Relaxed structures from a DFT study of interstitial O near the interface of HfO2/SiO2 on Si(110)

They can include metastable forms and reference structures, such as a clean host or a free molecule. Learned potentials proposed many of the starting structures, and made any amorphous part.

A periodic cell (H4Hf34O131Si122), relaxed in r2SCAN:
291
Lattice="10.8885 0 0 0 11.549 0 -0.6497 0.8591 35.8661" pbc="T T T"
Si 2.414 5.839 0.141
Si 8.03 5.978 0.229
Si 6.717 7.951 0.223
Si 2.559 9.849 0.229
Si 6.768 3.939 0.291
Si 1.197 7.896 0.293
Si 7.913 10.01 0.299
Si 2.592 2.115 0.41
Si 1.237 0.207 0.53
Si 6.508 0.351 0.48
Si 8.109 2.028 0.476
Si 1.117 3.925 0.497
Si 3.941 5.944 2.047
Si 5.371 4.052 2.218
Si 9.347 5.96 2.228
Si 5.319 7.888 2.152
Si 3.905 9.784 2.194
Si 9.341 9.828 2.228
Si 3.948 2.163 2.303
Si 10.739 7.894 2.252
Si 10.773 0.149 2.421
Si 5.196 0.188 2.357
Si 9.445 2.08 2.378
Si 10.706 4.037 2.408
Si 2.608 5.965 4.08
Si 6.628 7.872 4.133
Si 6.658 0.163 4.195
Si 2.555 2.141 4.183
Si 8 2.101 4.223
Si 6.678 4.057 4.171
Si 8.027 5.98 4.17
Si 1.216 7.874 4.169
Si 2.587 9.778 4.165
Si 8.009 9.784 4.171
Si 1.262 0.166 4.272
Si 1.22 4.071 4.271
Si 3.96 2.119 6.048
Si 5.295 0.174 6.096
Si 10.739 0.17 6.135
Si 9.392 2.11 6.141
Si 5.306 4.053 6.075
Si 3.921 5.961 6.068
Si 9.398 5.986 6.091
Si -0.11 7.879 6.108
Si 5.29 7.872 6.073
Si 3.942 9.793 6.103
Si 9.385 9.78 6.1
Si 10.744 4.05 6.197
Si 2.594 2.109 7.942
Si 6.719 4.076 7.956
Si 2.584 5.944 8.049
Si 8.039 6.003 7.995
Si 6.607 7.872 8.017
Si 2.585 9.8 8.046
Si 8.007 9.772 8.021
Si 1.236 11.726 8.015
Si 6.685 11.715 7.987
Si 8.023 2.116 8.063
Si 1.225 4.025 8.13
Si 1.227 7.88 8.05
Si 4.105 2.132 9.72
Si 5.41 4.061 9.874
Si 9.404 5.974 9.909
Si 5.223 7.857 9.947
Si 5.331 11.691 9.885
Si 10.695 11.729 9.863
Si 9.387 2.112 10.004
Si 3.902 5.885 10.026
Si -0.146 7.9 9.966
Si 3.899 9.815 10.017
Si 9.348 9.805 9.962
Si -0.165 4.048 10.073
O 3.173 2.38 11.023
Si 6.802 3.994 11.79
Si 8.053 5.972 11.805
Si 6.675 7.86 11.777
Si 1.022 11.68 11.814
Si 6.64 11.766 11.82
Si 1.229 7.845 11.88
Si 8.002 9.814 11.926
Si 8.083 2.049 11.975
Si 2.506 5.892 12.009
Si 2.496 9.837 11.972
Si 2.098 2.162 12.232
Si 0.86 4.114 12.233
Si 5.3 4.049 13.524
Si 5.112 0.418 13.572
Si 5.346 7.978 13.68
Si 4.073 9.903 13.743
Si 3.74 2.298 13.813
Si 4.039 5.971 13.819
Si -0.109 7.788 13.789
Si -0.225 11.684 13.755
Si 9.181 6.048 13.854
Si 9.425 9.674 13.858
Si 9.157 1.907 14.141
Si 10.306 4.045 14.22
O 1.163 11.829 14.702
H 5.912 0.65 14.777
H 8.159 6.351 14.895
O 6.291 8.323 14.981
O 5.678 3.966 15.184
O 0.803 7.821 15.194
O 3.527 5.448 15.336
O 8.695 9.299 15.297
O 8.172 1.476 15.419
O 3.38 2.727 15.388
O 3.822 9.72 15.374
O 0.214 4.243 15.682
Si 4.203 4.054 15.936
Si 7.216 9.214 15.953
O 6.799 10.777 16.139
Si 1.201 11.528 16.28
O 0.372 10.149 16.454
Si 7.567 0.576 16.649
Si 0.888 8.618 16.59
Si 3.414 9.91 16.904
O 2.654 11.345 16.95
O 0.473 1.168 17.031
Si -0.142 4.519 17.224
O 2.39 8.674 17.195
O 9.394 5.409 17.375
O 7.144 8.474 17.37
O 4.21 4.029 17.529
O 6.489 1.411 17.551
O 8.758 11.654 17.649
O -0.07 7.987 17.699
O 1.064 5.26 18.019
O 10.402 3.187 18.069
O 4.503 9.921 18.103
Si 0.47 1.95 18.421
Si 8.627 5.768 18.73
O 7.036 5.888 18.666
O 1.937 2.339 19.012
Si 6.495 1.811 19.131
O 8.964 7.342 19.192
Hf 6.836 7.945 19.21
Si 10.467 8.006 19.256
O 7.292 3.177 19.352
Hf 3.649 3.741 19.387
Hf 9.117 11.147 19.505
Si 1.246 5.556 19.628
O -0.109 1.028 19.659
O 4.756 7.91 19.681
Si 4.212 9.488 19.662
O 4.991 2.063 19.783
O 2.831 5.6 19.873
O 7.714 9.637 19.885
O 7.256 0.627 19.989
O 0.573 6.991 20.018
O 10.378 9.455 19.973
O 8.992 4.993 20.106
O 2.719 9.81 20.139
O 0.577 4.371 20.496
O 5.012 4.783 20.552
Hf 6.992 4.558 20.744
O 5.228 10.133 20.74
O 6.694 6.728 21.031
Hf 1.611 1.479 21.086
O 2.989 2.968 21.17
Hf 4.48 6.65 21.438
O 9.031 11.301 21.544
Hf 6.907 10.773 21.612
O 3.173 12.038 21.801
Hf 10.093 4.668 21.939
Hf 4.589 2.111 21.999
O 3.082 7.978 22.035
O 0.718 11.211 22.003
O 6.395 3.058 22.07
O 9.541 7.452 22.1
Hf 9.988 9.44 22.238
Hf 2.481 10.007 22.152
O 8.072 5.031 22.547
O 7.788 9.217 22.601
O 5.654 12.011 22.636
O 9.446 2.879 22.692
O 1.013 2.173 22.84
O 3.388 5.587 22.815
Hf 7.731 7.134 22.825
O 0.513 5.558 23.01
O 0.938 8.791 22.957
O 5.599 7.411 23.117
Hf 10.138 0.886 23.238
Hf 1.776 6.99 23.469
O 3.755 2.899 23.743
Hf 7.582 2.919 23.757
O 3.782 10.031 23.767
O 8.233 0.983 23.901
O 9.787 10.496 23.9
O 5.978 4.695 24.452
Hf 4.01 4.839 24.546
Hf 4.872 8.503 24.633
O 6.288 10.132 24.637
Hf 4.972 11.684 24.587
O 6.049 1.885 24.798
Hf 1.907 2.302 24.753
O 8.335 6.745 24.763
O 3.325 7.139 24.85
O 0.188 1.149 25.018
O 3.13 0.774 25.265
O 2.073 4.285 25.281
O 0.681 6.821 25.37
Hf 8.277 10.551 25.414
O 7.961 3.53 25.654
Hf 7.151 5.457 26.019
O 5.865 7.094 26.007
O 9.722 9.234 26.013
Hf 9.795 7.354 26.13
O 8.87 12.041 26.494
O 4.51 9.249 26.614
O 5.276 11.816 26.646
Hf 6.45 2.352 26.743
O 3.889 5.424 26.653
Hf 1.743 5.686 26.813
O 1.599 2.053 26.892
O 7.375 9.832 27.077
Hf -0.106 12.072 27.053
O 4.4 2.575 27.175
O 8.576 6.151 27.339
Hf 3.259 0.802 27.418
O 6.231 4.285 27.407
O 1.744 10.845 27.381
Hf 4.462 7.347 27.469
O 0.138 4.666 27.567
O 2.45 7.555 27.612
Hf 5.736 10.211 27.932
O -0.116 7.413 27.989
Hf 1.125 9.047 28.261
Hf 4.393 4.185 28.413
O 6.808 1.661 28.528
O -0.427 1.752 28.496
O 2.453 4.566 28.481
O -0.507 10.449 28.458
Hf 1.038 3.045 28.705
O 5.367 8.504 28.948
Hf 9.773 5.675 28.978
O 4.899 6.062 29.033
O 4.303 11.446 29.023
O 2.643 1.844 29.267
O 8.032 11.303 29.641
O 8.254 4.631 29.735
Si 9.491 10.627 29.809
Si 7.311 1.169 29.969
O 0.192 4.342 30.13
O 1.739 8.98 30.072
O 4.709 3.298 30.29
O 9.159 9.154 30.279
Hf 4.115 1.15 30.598
O 8.351 2.197 30.627
O 9.759 6.743 30.649
Hf 5.359 7.211 30.642
O 6.04 0.916 30.927
O -0.477 11.444 30.853
Si 8.179 3.745 31.077
O 7.227 7.503 31.062
Si 8.784 7.894 31.192
O 3.996 8.402 31.373
Si 2.4 8.478 31.48
O 0.429 2.294 31.603
Si 0.058 3.881 31.695
Si 5.2 4.039 31.698
O 4.82 5.582 31.713
O 6.795 3.901 31.89
O 1.813 7.016 31.862
Si -0.219 0.874 32.095
O 9.401 4.074 32.116
O 3.294 11.748 32.103
O 1.119 4.636 32.65
O 9.023 8.364 32.724
O 1.986 9.482 32.668
O 4.424 3.058 32.764
O 9.285 1.094 32.894
Si 1.306 6.183 33.141
Si 2.28 11.005 33.12
O 0.861 11.768 33.087
O -0.16 6.627 33.626
Si 9.602 7.685 34.049
Si 4.355 3.023 34.396
O 2.294 6.399 34.431
Si 8.967 1.13 34.468
O 2.763 10.934 34.679
O 8.437 6.882 34.832
O 8.146 2.473 34.877
O 2.806 3.033 34.859
O 5.117 4.377 34.894
H 5.154 8.786 34.906
O 8.187 11.305 34.857
O 5.04 1.659 34.958
O -0.616 8.832 34.975
O -0.508 1.236 35.204
H -0.487 4.619 35.231

A periodic cell (H4Hf34O131Si122), relaxed in r2SCAN:
291
Lattice="10.8885 0 0 0 11.549 0 -0.6497 0.8591 35.8661" pbc="T T T"
Si 2.403 5.847 0.151
Si 8.021 5.991 0.242
Si 6.71 7.965 0.233
Si 2.546 9.86 0.235
Si 6.759 3.953 0.317
Si 1.183 7.904 0.303
Si 7.905 10.026 0.318
Si 2.586 2.127 0.444
Si 1.229 0.221 0.54
Si 6.498 0.365 0.503
Si 8.099 2.041 0.494
Si 1.108 3.934 0.511
Si 3.928 5.956 2.061
Si 5.358 4.061 2.247
Si 9.336 5.97 2.242
Si 5.308 7.901 2.159
Si 3.889 9.794 2.208
Si 3.937 2.171 2.349
Si 10.723 7.908 2.264
Si 9.327 9.843 2.251
Si 5.186 0.197 2.384
Si 10.762 0.162 2.429
Si 9.433 2.09 2.396
Si 10.695 4.046 2.419
Si 2.588 5.981 4.091
Si 6.618 7.885 4.138
Si 6.641 0.177 4.231
Si 2.549 2.147 4.24
Si 7.989 2.109 4.244
Si 6.663 4.064 4.204
Si 8.011 5.987 4.182
Si 1.188 7.887 4.19
Si 2.57 9.787 4.183
Si 7.996 9.8 4.198
Si 1.248 0.178 4.281
Si 1.212 4.076 4.278
Si 5.281 0.191 6.142
Si 10.737 0.18 6.148
Si 3.935 2.129 6.134
Si 5.276 4.063 6.104
Si 3.907 5.977 6.072
Si 9.378 5.971 6.104
Si 5.279 7.886 6.073
Si 10.744 7.886 6.135
Si 3.93 9.809 6.119
Si 9.363 9.806 6.134
Si 9.373 2.117 6.167
Si 10.734 4.052 6.194
Si 6.625 4.06 8.028
Si 8.011 5.967 8.002
Si 6.647 7.864 7.977
Si 1.238 11.736 8.029
Si 6.623 0.201 8.072
Si 2.578 2.126 8.055
Si 7.975 2.143 8.077
Si 1.213 4.041 8.123
Si 2.581 5.956 8.054
Si 1.23 7.895 8.051
Si 2.596 9.803 8.077
Si 7.979 9.805 8.059
Si 10.616 11.781 9.795
Si 9.42 6.007 9.876
Si 5.324 7.813 9.903
Si 3.88 2.127 10.013
Si 9.348 2.173 9.994
Si 5.31 4.007 9.981
Si 3.926 5.909 10.015
Si -0.128 7.931 9.963
Si 4.006 9.728 9.991
Si 9.347 9.826 9.983
Si 5.259 11.73 9.996
Si -0.163 4.095 10.052
Si 0.878 0.552 11.728
Si 6.756 7.846 11.748
Si 2.324 2.341 11.812
Si 6.833 4.02 11.8
Si 8.121 5.97 11.784
Si 1.258 7.815 11.869
Si 6.642 11.758 11.887
Si 8.073 2.062 11.987
Si 2.581 5.944 11.996
Si 2.776 9.553 12.005
Si 8.037 9.824 11.957
O 1.968 10.943 12.015
Si 0.999 4.185 12.13
Si 5.346 4.021 13.527
Si 5.088 0.386 13.629
Si 3.756 2.295 13.595
Si 5.539 7.897 13.707
Si -0.245 11.852 13.73
Si 4.107 5.966 13.816
Si 9.286 6.046 13.806
Si -0.043 7.816 13.788
Si 9.526 9.737 13.845
Si 4.254 9.765 13.821
Si 9.121 1.982 14.166
Si 10.426 4.043 14.162
O 1.177 0.426 14.62
H 5.778 0.747 14.875
H 8.277 6.257 14.88
O 6.553 8.21 14.962
O 3.239 2.764 15.129
O 5.613 3.881 15.199
O 0.867 7.793 15.194
O 3.522 5.455 15.307
O 8.843 9.377 15.317
O 4.025 9.525 15.449
O 8.14 1.57 15.451
O 0.27 4.251 15.655
Si 4.09 3.993 15.85
Si 7.351 9.223 15.935
O 6.86 10.777 16.047
Si 1.289 11.565 16.166
O 0.477 10.173 16.289
Si 7.562 0.587 16.631
Si 0.932 8.647 16.559
O 2.776 11.353 16.752
Si 3.484 9.898 16.9
O 0.553 1.113 17.042
Si -0.111 4.514 17.194
O 2.405 8.719 17.232
O 4.033 3.886 17.441
O 9.421 5.399 17.355
O 7.229 8.542 17.379
O 6.454 1.36 17.552
O 8.751 11.666 17.64
O -0.081 8.09 17.663
O 10.44 3.167 18.016
O 1.08 5.273 17.993
O 4.523 9.974 18.14
Si 0.486 1.925 18.407
O 7.057 5.903 18.626
Si 8.647 5.77 18.703
O 1.938 2.314 19.029
Si 6.48 1.794 19.122
O 8.991 7.341 19.172
Hf 6.856 7.95 19.191
Si 10.479 8.038 19.224
O 7.275 3.166 19.32
Hf 3.64 3.725 19.363
Hf 9.102 11.158 19.502
Si 1.262 5.582 19.597
O -0.123 1.029 19.65
O 4.776 7.927 19.668
Si 4.224 9.504 19.683
O 4.98 2.057 19.775
O 2.848 5.605 19.844
O 7.706 9.635 19.909
O 7.245 0.623 19.996
O 0.609 7.031 19.963
O 10.37 9.472 19.968
O 8.992 4.982 20.079
O 2.724 9.82 20.142
O 0.58 4.41 20.47
O 5.022 4.787 20.501
Hf 6.997 4.552 20.717
O 5.219 10.13 20.792
O 6.706 6.724 21.009
Hf 1.611 1.475 21.083
O 2.987 2.979 21.157
Hf 4.488 6.648 21.415
O 9.034 11.306 21.543
Hf 6.913 10.773 21.636
O 3.176 12.046 21.806
Hf 10.097 4.673 21.921
Hf 4.585 2.122 21.993
O 3.089 7.976 22.021
O 0.723 11.213 21.997
O 6.392 3.069 22.055
O 9.549 7.448 22.077
Hf 9.994 9.441 22.229
Hf 2.487 10.009 22.152
O 8.077 5.03 22.526
O 7.809 9.215 22.616
O 5.655 12.028 22.637
O 9.445 2.882 22.675
O 1.012 2.181 22.832
O 3.402 5.584 22.797
Hf 7.739 7.129 22.809
O 0.944 8.789 22.947
O 0.519 5.557 22.997
O 5.61 7.414 23.098
Hf 10.139 0.89 23.23
Hf 1.784 6.988 23.455
O 3.754 2.906 23.737
Hf 7.581 2.922 23.744
O 3.783 10.03 23.767
O 8.23 0.983 23.886
O 9.801 10.501 23.894
O 5.982 4.697 24.441
Hf 4.015 4.847 24.538
Hf 4.883 8.502 24.619
O 6.291 10.139 24.615
Hf 4.969 11.69 24.581
Hf 1.906 2.309 24.747
O 8.343 6.737 24.749
O 6.049 1.891 24.793
O 3.336 7.133 24.833
O 0.185 1.161 25.012
O 3.128 0.78 25.259
O 2.077 4.292 25.273
O 0.689 6.822 25.36
Hf 8.281 10.548 25.399
O 7.964 3.531 25.642
Hf 7.155 5.457 26.009
O 5.869 7.094 25.996
O 9.721 9.229 26.002
Hf 9.801 7.349 26.119
O 8.87 12.038 26.482
O 3.892 5.427 26.65
O 4.518 9.249 26.601
O 5.276 11.818 26.638
Hf 6.45 2.355 26.736
Hf 1.746 5.689 26.809
O 1.599 2.058 26.886
Hf -0.108 12.076 27.046
O 7.373 9.83 27.059
O 4.401 2.576 27.176
O 8.579 6.152 27.331
Hf 3.257 0.804 27.411
O 6.232 4.288 27.397
O 1.74 10.848 27.374
Hf 4.466 7.349 27.46
O 0.14 4.671 27.563
O 2.454 7.561 27.606
Hf 5.739 10.213 27.923
O -0.113 7.413 27.981
Hf 1.122 9.05 28.257
Hf 4.396 4.187 28.412
O 6.805 1.668 28.524
O -0.431 1.759 28.487
O 2.456 4.566 28.476
O -0.51 10.454 28.457
Hf 1.037 3.049 28.7
O 5.367 8.508 28.941
Hf 9.771 5.676 28.974
O 4.903 6.065 29.027
O 4.299 11.445 29.015
O 2.635 1.84 29.262
O 8.021 11.301 29.63
O 8.252 4.629 29.728
Si 9.484 10.632 29.806
Si 7.304 1.169 29.965
O 0.191 4.343 30.128
O 1.729 8.98 30.071
O 4.692 3.298 30.298
O 9.159 9.158 30.282
Hf 4.106 1.146 30.591
O 8.345 2.195 30.626
O 9.753 6.746 30.643
Hf 5.355 7.214 30.637
O 6.032 0.917 30.922
O -0.496 11.457 30.853
Si 8.172 3.745 31.072
O 7.222 7.509 31.058
Si 8.781 7.897 31.192
O 3.988 8.403 31.365
Si 2.393 8.481 31.48
O 0.419 2.298 31.609
Si 0.052 3.885 31.695
Si 5.19 4.042 31.703
O 4.817 5.588 31.709
O 6.787 3.901 31.882
O 1.803 7.022 31.87
Si -0.234 0.88 32.1
O 9.392 4.079 32.111
O 3.282 11.758 32.105
O 1.11 4.642 32.653
O 9.017 8.362 32.726
O 1.986 9.487 32.668
O 4.418 3.078 32.787
O 9.273 1.104 32.906
Si 1.295 6.187 33.148
Si 2.269 11.012 33.122
O 0.846 11.766 33.086
O -0.173 6.627 33.633
Si 9.591 7.688 34.055
Si 4.349 3.041 34.419
O 2.281 6.406 34.441
Si 8.963 1.148 34.482
O 2.747 10.943 34.683
O 8.424 6.89 34.842
O 8.137 2.487 34.895
O 2.805 3.053 34.896
O 5.112 4.394 34.916
H 5.154 8.8 34.91
O 8.191 11.322 34.884
O 5.031 1.675 34.98
O -0.626 8.835 34.981
O -0.504 1.267 35.204
H -0.489 4.619 35.239

A periodic cell (H4Hf34O131Si122, charge +1, net moment 1 μB), relaxed in r2SCAN:
291
Lattice="10.8885 0 0 0 11.549 0 -0.6497 0.8591 35.8661" pbc="T T T"
Si 2.426 5.84 0.125
Si 8.045 5.98 0.229
Si 6.737 7.958 0.203
Si 2.565 9.853 0.212
Si 6.779 3.946 0.306
Si 1.201 7.898 0.289
Si 7.931 10.017 0.296
Si 2.605 2.12 0.431
Si 1.247 0.215 0.528
Si 6.52 0.358 0.477
Si 8.123 2.034 0.478
Si 1.127 3.929 0.488
Si 3.953 5.953 2.035
Si 5.335 7.893 2.125
Si 5.382 4.056 2.236
Si 9.36 5.964 2.231
Si 3.912 9.787 2.176
Si 9.355 9.835 2.232
Si 3.961 2.168 2.333
Si 10.753 7.896 2.258
Si 5.207 0.189 2.353
Si 10.789 0.153 2.423
Si 9.461 2.087 2.378
Si 10.726 4.039 2.401
Si 2.63 5.974 4.069
Si 6.643 7.881 4.103
Si 2.599 9.777 4.146
Si 6.667 0.178 4.19
Si 2.58 2.139 4.226
Si 8.015 2.108 4.219
Si 6.683 4.061 4.194
Si 8.038 5.977 4.169
Si 1.22 7.877 4.182
Si 8.022 9.793 4.172
Si 1.278 0.175 4.274
Si 1.253 4.079 4.253
Si 5.313 7.869 6.038
Si 5.314 0.192 6.096
Si 10.756 0.184 6.134
Si 3.953 2.128 6.13
Si 9.417 2.138 6.128
Si 5.312 4.048 6.107
Si 3.935 5.968 6.062
Si 9.408 5.965 6.089
Si 10.774 7.878 6.127
Si 3.967 9.806 6.068
Si 9.398 9.802 6.103
Si -0.106 4.055 6.165
Si 6.704 7.848 7.922
Si 6.729 0.232 7.968
Si 6.654 4.043 8.042
Si 8.055 5.936 7.997
Si 2.596 5.954 8.039
Si 2.606 9.812 7.995
Si 8.023 9.795 8.021
Si 1.239 11.738 8.025
Si 2.587 2.121 8.05
Si 8.07 2.15 8.056
Si 1.219 4.048 8.122
Si 1.245 7.898 8.055
Si 5.356 7.821 9.814
Si 4.157 9.823 9.764
Si 5.381 0.252 9.854
Si 9.42 5.994 9.91
Si 10.703 11.701 9.872
Si 3.898 2.119 10.005
Si 9.408 2.116 10.019
Si 5.304 4.02 9.989
Si 3.921 5.945 10.003
Si -0.125 7.91 9.974
Si 9.344 9.804 9.977
Si -0.146 4.057 10.072
O 3.531 9.833 11.271
Si 6.669 7.891 11.742
Si 2.361 2.137 11.846
Si 6.838 4.028 11.795
Si 8.076 6.004 11.804
Si 1.029 11.753 11.821
Si 6.65 11.756 11.825
Si 8.084 2.049 11.984
Si 2.555 5.946 11.989
Si 1.141 7.816 11.961
Si 8.034 9.807 11.955
Si 1.038 4.071 12.133
Si 2.289 9.823 12.346
Si 5.367 4.068 13.537
Si 5.116 0.393 13.571
Si 3.814 2.324 13.601
Si 5.351 8 13.661
Si 4.061 5.991 13.814
Si -0.212 11.758 13.758
Si 9.2 5.966 13.852
Si -0.148 7.73 13.877
Si 9.471 9.69 13.903
Si 4.034 9.907 13.943
Si 9.146 1.926 14.15
Si 10.427 3.989 14.168
O 1.167 0.413 14.694
H 5.875 0.726 14.781
O 6.432 8.354 14.843
H 8.161 6.095 14.912
O 3.272 2.758 15.126
O 5.613 3.939 15.204
O 0.827 7.755 15.235
O 3.482 5.448 15.287
O 8.17 1.53 15.435
O 8.751 9.356 15.352
O 4.134 9.709 15.574
O 0.237 4.237 15.663
Si 4.085 4.008 15.861
Si 7.233 9.247 15.931
O 6.816 10.813 16.08
Si 1.231 11.556 16.25
O 0.45 10.143 16.318
Si 0.937 8.626 16.593
Si 7.562 0.599 16.654
O 2.699 11.378 16.883
Si 3.476 9.959 17.004
O 0.454 1.106 17.076
Si -0.154 4.514 17.205
O 2.435 8.718 17.203
O 9.38 5.404 17.342
O 7.065 8.498 17.332
O 4.016 3.904 17.443
O 6.467 1.409 17.551
O -0.046 8.067 17.712
O 8.739 11.66 17.655
O 10.386 3.173 18.029
O 1.034 5.273 18.001
O 4.504 10.029 18.241
Si 0.431 1.935 18.439
O 7.02 5.897 18.625
Si 8.611 5.778 18.698
O 1.898 2.316 19.026
Si 6.467 1.806 19.136
O 8.946 7.361 19.135
Hf 6.803 7.944 19.189
O 7.279 3.165 19.348
Si 10.446 8.024 19.259
Hf 3.617 3.733 19.375
Hf 9.065 11.149 19.526
Si 1.219 5.559 19.613
O -0.169 1.04 19.683
O 4.732 7.925 19.683
O 4.963 2.072 19.771
O 2.804 5.596 19.847
Si 4.188 9.499 19.758
O 7.647 9.635 19.893
O 7.203 0.612 20.001
O 0.546 6.994 20.006
O 10.331 9.464 19.989
O 8.971 5.011 20.078
O 2.677 9.816 20.175
O 0.547 4.372 20.474
O 4.997 4.801 20.501
Hf 6.974 4.563 20.724
O 5.168 10.089 20.894
O 6.683 6.738 21.009
Hf 1.584 1.48 21.097
O 2.965 2.981 21.155
Hf 4.473 6.657 21.446
O 9 11.301 21.555
Hf 6.882 10.77 21.667
O 3.151 12.054 21.822
Hf 10.074 4.677 21.927
Hf 4.562 2.131 22.005
O 3.074 7.984 22.046
O 0.695 11.219 22.014
O 6.364 3.083 22.062
O 9.531 7.452 22.083
Hf 2.462 10.019 22.189
Hf 9.976 9.445 22.252
O 8.053 5.038 22.525
O 7.794 9.215 22.624
O 5.637 12.044 22.647
O 9.422 2.891 22.685
O 0.992 2.192 22.84
O 3.384 5.584 22.805
Hf 7.724 7.131 22.818
O 0.504 5.557 22.995
O 0.924 8.792 22.971
O 5.596 7.41 23.113
Hf 10.117 0.901 23.246
Hf 1.765 6.986 23.469
O 3.738 2.914 23.741
Hf 7.557 2.93 23.752
O 3.76 10.038 23.797
O 8.207 0.99 23.894
O 9.78 10.513 23.909
O 5.973 4.7 24.449
Hf 4.006 4.857 24.55
Hf 4.867 8.507 24.632
O 6.277 10.145 24.613
Hf 4.953 11.699 24.592
O 6.032 1.901 24.807
Hf 1.89 2.321 24.754
O 8.334 6.738 24.754
O 3.326 7.129 24.842
O 0.169 1.173 25.021
O 3.113 0.793 25.265
O 2.067 4.302 25.282
O 0.678 6.827 25.365
Hf 8.264 10.557 25.413
O 7.956 3.536 25.647
Hf 7.148 5.46 26.018
O 5.861 7.098 26.003
O 9.703 9.233 26.009
Hf 9.789 7.355 26.125
O 8.857 12.05 26.493
O 4.509 9.249 26.61
O 5.26 11.819 26.644
Hf 6.45 2.358 26.747
O 3.887 5.43 26.659
Hf 1.737 5.699 26.818
O 1.589 2.067 26.891
O 7.361 9.84 27.072
Hf -0.119 12.083 27.053
O 4.399 2.58 27.183
O 8.571 6.16 27.339
Hf 3.247 0.813 27.415
O 6.23 4.289 27.409
O 1.735 10.855 27.376
Hf 4.462 7.351 27.47
O 0.131 4.675 27.567
O 2.45 7.566 27.61
Hf 5.725 10.218 27.931
O -0.114 7.416 27.983
Hf 1.122 9.056 28.255
Hf 4.388 4.192 28.414
O 6.803 1.652 28.53
O -0.435 1.761 28.499
O 2.448 4.577 28.484
O -0.513 10.456 28.455
Hf 1.033 3.055 28.701
O 5.361 8.512 28.95
Hf 9.769 5.683 28.975
O 4.901 6.068 29.037
O 4.292 11.451 29.021
O 2.637 1.855 29.265
O 8.253 4.637 29.738
O 8.032 11.303 29.655
Si 9.494 10.634 29.811
Si 7.308 1.17 29.972
O 0.19 4.351 30.13
O 1.741 8.992 30.068
O 4.703 3.306 30.297
O 9.18 9.16 30.292
Hf 4.112 1.156 30.587
O 8.347 2.201 30.63
Hf 5.36 7.222 30.64
O 9.76 6.744 30.654
O 6.035 0.922 30.93
O -0.468 11.454 30.851
Si 8.178 3.75 31.077
O 7.228 7.519 31.061
Si 8.788 7.899 31.193
O 3.998 8.413 31.378
Si 2.403 8.489 31.473
O 0.437 2.303 31.607
Si 0.059 3.889 31.692
Si 5.201 4.051 31.697
O 4.824 5.595 31.719
O 6.796 3.908 31.895
O 1.816 7.025 31.856
Si -0.211 0.883 32.09
O 9.401 4.076 32.12
O 3.29 11.761 32.101
O 1.121 4.642 32.652
O 9.022 8.36 32.732
O 1.983 9.488 32.667
O 4.426 3.082 32.779
O 9.293 1.107 32.895
Si 1.317 6.188 33.131
Si 2.279 11.012 33.109
O 0.859 11.775 33.095
O -0.139 6.638 33.644
Si 9.608 7.684 34.049
Si 4.368 3.034 34.402
O 2.311 6.402 34.425
Si 8.98 1.148 34.464
O 2.768 10.94 34.671
O 8.452 6.867 34.84
O 8.152 2.486 34.88
O 2.826 3.041 34.892
O 5.125 4.385 34.919
H 5.183 8.79 34.88
O 8.208 11.321 34.866
O 5.056 1.668 34.96
O -0.627 8.831 34.992
O -0.501 1.266 35.213
H -0.475 4.603 35.223
